[GAM] NiAs-type NbS, initial structure: NiAs type: resistivity times mean free path, ρλ (in the basal plane) = 6.908 10⁻¹⁶ Ω m², resistivity times mean free path, ρλ (along c) = 7.287 10⁻¹⁶ Ω m²